DFT results

HSE06+SOC gives a Ge/ZnS0.25Se0.625Te0.125 heterostructure, strained to Ge (110) a valence-band edge of Ge above that of ZnS0.25Se0.625Te0.125 of 1.39 eV, a computed band gap E_g of Ge of 0.716 eV and a computed band gap E_g of ZnS0.25Se0.625Te0.125 of 2.15 eV.